Computed values

## Zn-doped Rh Σ5 (210)[001] symmetric tilt grain boundary (fcc), one solute per 0.81 nm² of boundary area
RPBE results
remark: the same calculation in r2SCAN missed its lab check
E_seg at the most favorable segregation site, relative to a substitutional site in bulk Rh (negative if bound): -0.24 eV

## O-vacancy center near the dielectric/semiconductor interface of HfO2/SiO2/s-Si0.75Ge0.25(001) (strained to Si), 0.1 Å into the amorphous SiO2 from interface 1, the upper (001) face of Si0.75Ge0.25 against SiO2, at a site bonded to 2 Si
HSE06 results
remark: one site in one model; this method missed its lab check
effective correlation energy U_eff at charge state -1: -1.62 eV

## perovskite BaTiO3, (111) film clamped to the lattice of SrRuO3, space group R3m, pseudocubic axes a ≤ b ≤ c, single domain at 0 K and fixed strain
PBEsol results
remark: the same calculation in r2SCAN+rVV10 missed its lab check; the cell is polar, so this may be a frozen ferroelectric's response
effective dielectric constant perpendicular to the film plane over a ±1 MV/cm field range: 64.0
out-of-plane induced polarization at 1 MV/cm (stiffer sense): 4.54 μC cm⁻²
out-of-plane energy storage density at 1 MV/cm (stiffer polarity): 2.18 J/cm³

## trigonal Te in P3121, interstitial Ru
DD-RSH-CAM results
remark: an unsure finite-size correction; a lower state may be missing; spin-orbit coupling matters here, and is left out; less sure for a partly filled d or f shell; a charge may not be stable; this method missed its lab check
(+2/+1) charge transition level above the VBM: 0.05 eV
(+2/+1) charge transition level below the CBM: 0.39 eV
(+1/0) charge transition level above the VBM: 0.18 eV
(+1/0) charge transition level below the CBM: 0.26 eV
(0/-1) charge transition level above the VBM: 0.41 eV
(0/-1) charge transition level below the CBM: 0.04 eV

## monoclinic zirconium oxide, C(O)-C(O) associate, charge +2, on the O site with 3 Zr at 2.05 to 2.16 Å, atom: C with 1 C at 1.25 Å and 3 Zr at 2.38 to 2.72 Å, part of the defect
r2SCAN ΔSCF results
remark: such values missed their lab check; less sure, as charge may have moved towards the hole
C 1s core-level shift with respect to the carbon interstitial in the +4 charge state: -8.06 eV
C 1s XPS shift due to final-state effects (referenced to interstitial carbon in the +4 charge state): -0.92 eV

## AlMe3 adsorbed on hydroxylated α-Al2O3(0001), with 5.1 terminal OH and 5.1 bridging OH per nm², not dissociated, surface concentration 0.73E14 cm-2
ωB97M-V//r2SCAN+rVV10 results
remark: not checked against measurements
E_ad with ½ E(Al2Me6) as the gas-phase reference: -0.93 eV

## methylated amorphous SiO2 with 2.8 × 10¹⁴ Si-CH3/cm² and 1.4 × 10¹⁴ OH/cm² (SiOCH model), pyrrole adsorbed, supercell area of 1.45 nm²
rev-vdW-DF2//r2SCAN+rVV10 results
remark: not checked against measurements; one patch of a glass that a learned potential made; the slab may have a lower form
energy of molecular adsorption, with negative values meaning bound: -0.64 eV

## 4H-carborundum in P63mc, F(i)-N(C) associate, 4H polytype, charge +1, spin 1/2, on the quasi-cubic site of C, about Cs symmetry, nucleus: Si with 4 C at 1.87 to 1.91 Å, 2.44 Å from the atom with the most spin
r2SCAN on HSE06 geometries results
remark: this charge is never the stable one
spin density integrated over the atom's Voronoi cell: -0.001 electrons

## gaseous (dimethylamino)silane (SiH3(NMe2)), Si atom (bonded to 3 H and N), single molecule in vacuum
r2SCAN+rVV10 results
minimum Si–H bond length: 1.48 Å
largest bond length d(Si–H): 1.50 Å
bond length d(Si-N): 1.72 Å

## Co(acac)3 crystal, molecular crystal, space group P21/c, Z = 4 in the primitive cell
rev-vdW-DF2 results
remark: this method missed its lab check on differences between like compounds
zero-point energy contribution to the sublimation enthalpy: -7.2 kJ mol⁻¹

## cubic columbium (Nb) in Im-3m, free-standing (100) nanofilm (thickness 0.5 nm), 3-layer slab at 300 K, current in the [001] direction
PBEsol on rescaled r2SCAN geometries results
remark: not checked against measurements
conductance per unit width in the ballistic limit (Fermi energy shifted by -0.2 eV): 8.68 G₀/nm
conductance per unit width in the ballistic limit (Fermi energy shifted by -0.1 eV): 8.32 G₀/nm
conductance per unit width in the ballistic limit (Fermi energy shifted by +0.1 eV): 5.26 G₀/nm
conductance per unit width in the ballistic limit (Fermi energy shifted by +0.2 eV): 4.16 G₀/nm

## gas-phase dissociation InMe2(CH2SiMe3)⁻ → InMe2 + CH2SiMe3⁻
ωB97M-V//ωB97X-D3(BJ) results
remark: not checked against measurements
dissociation energy (T = 0 K): 2.35 eV

## 2H-molybdenum(IV) sulfide, Gd(Mo)
r2SCAN+rVV10 with HSE06 band edges results
remark: not converged with the cell's size; the carriers may be the host's own; this method missed its lab check on levels
zero-phonon energy for electron capture at a centre of charge 0: 1.31 eV
d_FC (electron capture, initial charge state 0): 0.04 eV
emission FWHM at 300 K for electron capture in charge state 0: 0.10 eV

## (0001)-oriented wurtzite-type AlN between Ti(0001) electrodes at zero bias, 8 cation planes thick, hcp Ti strained to fit the film, single domain
RPBE on r2SCAN+rVV10 geometries results
remark: not checked against measurements; the electrode is strained by up to 5.9%; an interface reacted
out-of-plane electric field E_z inside the film (negative if antiparallel to P): 5.8 MV/cm

## amorphous In-Ga-Zn oxide (In:Ga:Zn = 3:1:1), In atom (neighbours O at 2.11, 2.12, 2.15 and 2.16 Å; nearest metal Zn at 3.28 Å; 2.1 Å from the defect) with the most spin in its sphere at an O vacancy holding one H (charge 0; as H on metal; the missing O was bonded to 3 In; nearest metals In at 2.0 Å, In at 2.1 Å, In at 2.1 Å, Ga at 3.5 Å and In at 3.8 Å)
LAK on r2SCAN geometries results
remark: a learned potential made the glass; it may ionize in a larger cell; this form is never the stable one in HSE06
s-projected atomic spin population (PAW sphere): 0.155 electrons
p-projected spin density integrated over the atomic PAW sphere: 0.080 electrons
atomic d spin population ρ_d within the PAW radius: 0.005 electrons

## nitrogen vacancy in a stack of a-Ta2O5 between two TiN(001) electrodes, in the interfacial atomic layer of the electrode at interface 1, 1 Ta and 5 Ti nearest neighbours, areal density 8.6×10¹³ cm⁻²
r2SCAN results
remark: one site in one model; not checked against measurements
formation energy at the metal gate Fermi level, chemical potential from N2 molecules: 3.49 eV